According to rev-vdW-DF2, N2 adsorbed on Si-terminated MnP-type RhSi(011) (axes b < a < c) has an adsorption zero-point energy difference, adsorbed minus free state of 0.02 eV, an adsorbate net charge from Bader charge analysis of -0.03 e, a work function change upon adsorption at one adsorbate per 1.58 nm² of -0.02 eV and a wavenumber of the stiffest harmonic adsorbate mode of 2345 1/cm.

At the rev-vdW-DF2 level, Al(CH3CH(CH2)CH3)2(CH2CHCH2) adsorbed on Al/Ni-terminated NiAl(110) (remark: some starts fell apart, so it may be short-lived) shows an adsorption zero-point energy difference, adsorbed minus free state of -0.02 eV, an adsorbate net charge from Bader charge analysis of -0.01 e, a work function change upon adsorption at one adsorbate per 1.64 nm² of -0.44 eV and a wavenumber of the stiffest harmonic adsorbate mode of 3094 1/cm.

At the rev-vdW-DF2 level, WBr4 adspecies on the Si termination of tetragonal WSi2(112) (remark: the surface itself rearranges) shows an adsorption zero-point energy difference, adsorbed minus free state of 0.02 eV, an adsorbate net charge from Bader charge analysis of -0.92 e, a work function change upon adsorption at one adsorbate per 1.24 nm² of 0.53 eV and a wavenumber of the stiffest harmonic adsorbate mode of 204 1/cm.

According to rev-vdW-DF2, the C2H6/Rh(111) adsorption system has an adsorption zero-point energy difference, adsorbed minus free state of -0.02 eV, an adsorbate net charge from Bader charge analysis of 0.00 e, a work function change upon adsorption at one adsorbate per 1.01 nm² of -0.35 eV and a wavenumber of the stiffest harmonic adsorbate mode of 3015 1/cm.

According to rev-vdW-DF2, MoO2I adsorbed on Mo(321) (remark: some starts fell apart, so it may be short-lived) has an adsorption zero-point energy difference, adsorbed minus free state of 0.02 eV, an adsorbate net charge from Bader charge analysis of -1.91 e, a work function change upon adsorption at one adsorbate per 1.11 nm² of 0.00 eV and a wavenumber of the stiffest harmonic adsorbate mode of 544 1/cm.

At the rev-vdW-DF2 level, atomic Cl adsorbed on Si-terminated C54-TiSi2(111) shows an adsorption zero-point energy difference, adsorbed minus free state of 0.03 eV, an adsorbate net charge from Bader charge analysis of -0.70 e, a work function change upon adsorption at one adsorbate per 1.36 nm² of 0.09 eV and a wavenumber of the stiffest harmonic adsorbate mode of 238 1/cm.

At the rev-vdW-DF2 level, AlCp adsorbed on Al/Ir-terminated IrAl(110) shows an adsorption zero-point energy difference, adsorbed minus free state of 0.05 eV, an adsorbate net charge from Bader charge analysis of 1.20 e, a work function change upon adsorption at one adsorbate per 1.02 nm² of -0.83 eV and a wavenumber of the stiffest harmonic adsorbate mode of 3158 1/cm.

According to rev-vdW-DF2, CH3OH* on the Ni-terminated δ-Ni2Si(100) surface (axes b < a < c) has an adsorption zero-point energy difference, adsorbed minus free state of 0.06 eV, an adsorbate net charge from Bader charge analysis of 0.05 e, a work function change upon adsorption at one adsorbate per 1.05 nm² of -0.83 eV and a wavenumber of the stiffest harmonic adsorbate mode of 3635 1/cm.

According to rev-vdW-DF2, AlH2I* on Al/Sc-terminated Al3Sc(111) (remark: some starts fell apart, so it may be short-lived) has an adsorption zero-point energy difference, adsorbed minus free state of 0.02 eV, an adsorbate net charge from Bader charge analysis of -1.03 e, a work function change upon adsorption at one adsorbate per 1.16 nm² of 0.16 eV and a wavenumber of the stiffest harmonic adsorbate mode of 1884 1/cm.

At the rev-vdW-DF2 level, Al(N(CH3)2)2(Me-AMD) adsorbed on the Al/Co-terminated CoAl(110) surface (Me-amd: N,N'-dimethylacetamidinate) shows an adsorption zero-point energy difference, adsorbed minus free state of 0.06 eV, an adsorbate net charge from Bader charge analysis of -0.33 e, a work function change upon adsorption at one adsorbate per 1.6 nm² of -1.09 eV and a wavenumber of the stiffest harmonic adsorbate mode of 3078 1/cm.

According to rev-vdW-DF2, AlH3(N(CH3)3)(ads) on Co(0001) has an adsorption zero-point energy difference, adsorbed minus free state of 0.01 eV, an adsorbate net charge from Bader charge analysis of 0.60 e, a work function change upon adsorption at one adsorbate per 0.85 nm² of -2.73 eV and a wavenumber of the stiffest harmonic adsorbate mode of 3042 1/cm.

At the rev-vdW-DF2 level, Al(C2H5)2Cp adsorbed on Al-terminated Al3Ta(110) (remark: some starts fell apart, so it may be short-lived) shows an adsorption zero-point energy difference, adsorbed minus free state of -0.02 eV, an adsorbate net charge from Bader charge analysis of -0.45 e, a work function change upon adsorption at one adsorbate per 1.86 nm² of -0.11 eV and a wavenumber of the stiffest harmonic adsorbate mode of 3124 1/cm.

At the rev-vdW-DF2 level, Ni(Me-amd)2 adsorbed on Ni(111) (Me-amd: N,N'-dimethylacetamidinate) shows an adsorption zero-point energy difference, adsorbed minus free state of 0.05 eV, an adsorbate net charge from Bader charge analysis of -0.52 e, a work function change upon adsorption at one adsorbate per 1.32 nm² of -1.60 eV and a wavenumber of the stiffest harmonic adsorbate mode of 3036 1/cm.

At the rev-vdW-DF2 level, C2H6 adsorbed on Si-terminated CoSi2(111) shows an adsorption zero-point energy difference, adsorbed minus free state of 0.01 eV, an adsorbate net charge from Bader charge analysis of -0.03 e, a work function change upon adsorption at one adsorbate per 1.12 nm² of -0.07 eV and a wavenumber of the stiffest harmonic adsorbate mode of 3007 1/cm.

According to rev-vdW-DF2, SiCl2I2 on Si-terminated NiSi2(111) has an adsorption zero-point energy difference, adsorbed minus free state of 0.02 eV, an adsorbate net charge from Bader charge analysis of -0.02 e, a work function change upon adsorption at one adsorbate per 1.15 nm² of -0.05 eV and a wavenumber of the stiffest harmonic adsorbate mode of 561 1/cm.

At the rev-vdW-DF2 level, H2O adsorbed on Al-terminated RuAl(100) shows an adsorption zero-point energy difference, adsorbed minus free state of 0.08 eV, an adsorbate net charge from Bader charge analysis of -0.13 e, a work function change upon adsorption at one adsorbate per 1.07 nm² of -0.35 eV and a wavenumber of the stiffest harmonic adsorbate mode of 3537 1/cm.

According to rev-vdW-DF2, the BCl3/Cu(111) adsorption system has an adsorption zero-point energy difference, adsorbed minus free state of -0.02 eV, an adsorbate net charge from Bader charge analysis of -0.53 e, a work function change upon adsorption at one adsorbate per 0.9 nm² of 0.03 eV and a wavenumber of the stiffest harmonic adsorbate mode of 628 1/cm.

According to rev-vdW-DF2, CH3NHCHCH2* on Co/Si-terminated CoSi(100) has an adsorption zero-point energy difference, adsorbed minus free state of 0.08 eV, an adsorbate net charge from Bader charge analysis of -0.28 e, a work function change upon adsorption at one adsorbate per 1.17 nm² of -0.92 eV and a wavenumber of the stiffest harmonic adsorbate mode of 3296 1/cm.

According to rev-vdW-DF2, the O2/Ru(10-15) adsorption system (remark: some starts fell apart, so it may be short-lived) has an adsorption zero-point energy difference, adsorbed minus free state of 0.03 eV, an adsorbate net charge from Bader charge analysis of -0.80 e, a work function change upon adsorption at one adsorbate per 1.35 nm² of 0.39 eV and a wavenumber of the stiffest harmonic adsorbate mode of 586 1/cm.

At the rev-vdW-DF2 level, AlFI2 adsorbed on Al-terminated γ-TiAl(110) (remark: some starts fell apart, so it may be short-lived) shows an adsorption zero-point energy difference, adsorbed minus free state of 0.01 eV, an adsorbate net charge from Bader charge analysis of -1.26 e, a work function change upon adsorption at one adsorbate per 1.37 nm² of 0.39 eV and a wavenumber of the stiffest harmonic adsorbate mode of 452 1/cm.

According to rev-vdW-DF2, AlH2Br on Al-terminated Al3Ti(110) has an adsorption zero-point energy difference, adsorbed minus free state of 0.05 eV, an adsorbate net charge from Bader charge analysis of -1.22 e, a work function change upon adsorption at one adsorbate per 1.4 nm² of 0.41 eV and a wavenumber of the stiffest harmonic adsorbate mode of 1309 1/cm.

According to rev-vdW-DF2, HCl on β-Mo2N(001) with both Mo and N atoms in the terminating layer (remark: some starts fell apart, so it may be short-lived) has an adsorption zero-point energy difference, adsorbed minus free state of 0.03 eV, an adsorbate net charge from Bader charge analysis of 0.00 e, a work function change upon adsorption at one adsorbate per 1.08 nm² of -0.28 eV and a wavenumber of the stiffest harmonic adsorbate mode of 2601 1/cm.

According to rev-vdW-DF2, NO adsorbed on the (110) facet of tetragonal-phase MoSi2 terminated by molybdenum and silicon (remark: some starts fell apart, so it may be short-lived) has an adsorption zero-point energy difference, adsorbed minus free state of 0.05 eV, an adsorbate net charge from Bader charge analysis of -1.90 e, a work function change upon adsorption at one adsorbate per 1.25 nm² of 0.24 eV and a wavenumber of the stiffest harmonic adsorbate mode of 624 1/cm.

At the rev-vdW-DF2 level, the BH2N(CH3)2/W(110) adsorption system shows an adsorption zero-point energy difference, adsorbed minus free state of 0 eV, an adsorbate net charge from Bader charge analysis of -0.65 e, a work function change upon adsorption at one adsorbate per 1.14 nm² of -0.79 eV and a wavenumber of the stiffest harmonic adsorbate mode of 3008 1/cm.